When O-site N in HfO2 in No. 29 (charge +2, spin 1/2, on the O site with 3 Hf at a mean 2.10 Å, about C1 symmetry) is calculated with r2SCAN on HSE06 geometries (remark: the electron may be partly the host's own), the integrated spin density summed over all Hf sites is 0.01 electrons, the integrated spin density summed over all N sites is 0.74 electrons and the integrated spin density summed over all O sites is 0.25 electrons.